{"formula": "Ba5Fe8Co2As10", "sg": "I4/m, tetragonal", "xc": "r²SCAN", "density [g/cm³]": 6.24, "energy above competing phases [meV/atom]": 17, "cohesive energy [eV/atom]": 4.10, "states at Fermi level [per eV per atom]": 0.12}
{"formula": "Mg2(SO4)S", "sg": "P2/c, monoclinic", "xc": "r²SCAN+rVV10", "energy of formation [eV/atom]": -2.01}
{"formula": "WIr12In3B2", "sg": "P-4m2", "xc": "r²SCAN", "volume [Å³/atom]": 14.4}
{"formula": "LaCo2As3", "sg": "Amm2, orthorhombic", "xc": "r²SCAN+rVV10", "energy of formation [eV/atom]": -0.64}
{"formula": "Co2HfSnO6", "sg": "P21/c, monoclinic", "xc": "r²SCAN+U+rVV10", "largest atomic moment [μB]": 2.60, "magnetisation [T]": 0.00, "lead of parallel spins over the best other order [meV per magnetic atom]": -4}
{"formula": "InGaS3", "sg": "Cc", "xc": "r²SCAN", "remark": "the crystal is unstable", "energy given off on taking up O2 [eV per molecule]": 4.44}
{"formula": "Sc2HfN", "sg": "R-3m, rhombohedral", "xc": "r²SCAN", "remark": "the magnetic order is undecided", "largest atomic moment [μB]": 0.46, "magnetisation [T]": 0.00, "size of the spin polarisation at Fermi level [%]": 0.00, "lead of parallel spins over the best other order [meV per magnetic atom]": -2}
{"formula": "CaFe2TeO6", "sg": "Cmc21, orthorhombic", "xc": "r²SCAN+U", "volume [Å³/atom]": 12.8}
{"formula": "NiGe4", "sg": "Pmm2, orthorhombic", "xc": "r²SCAN", "density [g/cm³]": 6.03, "energy above competing phases [meV/atom]": 55, "cohesive energy [eV/atom]": 4.08, "states at Fermi level [per eV per atom]": 0.19}
{"formula": "CaMo4Au2", "sg": "R-3m, rhombohedral", "xc": "r²SCAN", "density [g/cm³]": 10.26, "energy above competing phases [meV/atom]": 254, "cohesive energy [eV/atom]": 4.57, "states at Fermi level [per eV per atom]": 0.60}
{"formula": "Ti2CoPd5", "sg": "Cmcm, orthorhombic", "case": "double counting: fixed, bands: pbesol, kelvin: 600", "xc": "PBEsol+DMFT at 600 K with a fixed double counting", "magnetic ions' share of the states at the poorer edge of the gap by DMFT, taken as 0 if there is no gap or a wide band sets it [%]": 0.00}
{"formula": "InVI3", "sg": "Pnma, orthorhombic", "xc": "r²SCAN+U+rVV10", "net moment [μB/atom]": 0.60}
{"formula": "MgCdSi", "sg": "P63mc, hexagonal", "xc": "r²SCAN", "volume [Å³/atom]": 20.7}
{"formula": "Ti2CrSn4", "sg": "C2/m, monoclinic", "xc": "r²SCAN", "largest atomic moment [μB]": 3.33, "magnetisation [T]": 0.01, "size of the spin polarisation at Fermi level [%]": 0.00, "lead of parallel spins over the best other order [meV per magnetic atom]": -90}
{"formula": "Ag2InSbO6", "sg": "Pnnn, orthorhombic", "xc": "r²SCAN+rVV10", "energy of formation [eV/atom]": -1.12}
{"formula": "Ca2SiO4", "sg": "Pbcm, orthorhombic", "xc": "r²SCAN", "energy of formation [eV/atom]": -3.30, "observed": "Ca2SiO4 (monoclinic, P21/c): formation enthalpy = -2308 kJ/mol, or -3.417 eV/atom"}
{"formula": "ScRuSn2", "sg": "Cmce, orthorhombic", "xc": "r²SCAN", "density [g/cm³]": 7.30, "energy above competing phases [meV/atom]": -6, "cohesive energy [eV/atom]": 4.71, "states at Fermi level [per eV per atom]": 0.08}
{"formula": "FeGa2AlO6", "sg": "P-6m2", "xc": "r²SCAN+U", "largest atomic moment [μB]": 3.65, "magnetisation [T]": 0.00, "lead of parallel spins over the best other order [meV per magnetic atom]": -335}
{"formula": "Pt2CuBe", "sg": "Fm-3m, cubic", "xc": "PBEsol", "volume [Å³/atom]": 12.3}
{"formula": "ScAlNb2Te6", "sg": "P-3m1, trigonal", "xc": "HSE06+D3", "net moment [μB/atom]": 0.00}
{"formula": "AgVF5", "sg": "C2/c", "case": "double counting: following, bands: pbesol, kelvin: 600", "xc": "PBEsol+DMFT at 600 K, paramagnetic", "gap of the paramagnet by DMFT [eV]": 0.0, "paramagnet's largest lasting local moment along one axis by DMFT [μB]": 1.95, "largest instantaneous local moment along one axis by DMFT [μB]": 2.14}
{"formula": "FeRuSi", "sg": "Cmcm", "xc": "r²SCAN", "largest atomic moment [μB]": 2.68, "magnetisation [T]": 0.90, "size of the spin polarisation at Fermi level [%]": 50, "lead of parallel spins over the best other order [meV per magnetic atom]": 20.7}
{"formula": "Zr6MnRu3Zn2O2", "sg": "R-3m, rhombohedral", "xc": "r²SCAN", "shear modulus [GPa]": 83, "Young's modulus [GPa]": 214}
{"formula": "KSiB3", "sg": "R-3m, rhombohedral", "xc": "r²SCAN", "bulk modulus [GPa]": 101}
{"formula": "In3Al2N5", "sg": "Cmc21, orthorhombic", "xc": "r²SCAN", "volume [Å³/atom]": 13.2}
{"formula": "P5N5Te", "sg": "P21/c", "xc": "the learned potential PET-MAD, at its own relaxed structure and not DFT's", "volume in a learned potential, at its own relaxed structure [Å³ per atom]": 17.34, "formation energy in a learned potential, at its own relaxed structures [eV per atom]": -0.189, "energy above rivals in a learned potential, at its own relaxed structures [meV per atom]": 107}
{"formula": "GeWO5", "sg": "P21/c, monoclinic", "xc": "r²SCAN+rVV10", "density [g/cm³]": 7.46, "energy above competing phases [meV/atom]": 87, "cohesive energy [eV/atom]": 5.88}
{"formula": "BiMoO4", "sg": "P21/c, monoclinic", "xc": "r²SCAN+rVV10", "net moment [μB/atom]": 0.00}
{"formula": "LiSc2TaN4", "sg": "P21/m, monoclinic", "xc": "r²SCAN", "density [g/cm³]": 6.30, "cohesive energy [eV/atom]": 6.30}
{"formula": "weberite Cd2Sb2O7", "xc": "r²SCAN", "net moment [μB/atom]": 0.00}
{"formula": "TlRuO4", "sg": "Imma, orthorhombic", "xc": "r²SCAN", "theoretical least direct gap [eV]": 0.65}
{"formula": "AgFeO(SeO3)", "sg": "P21", "xc": "r²SCAN+U+rVV10", "largest atomic moment [μB]": 3.77, "magnetisation [T]": 0.00, "lead of parallel spins over the best other order [meV per magnetic atom]": -145}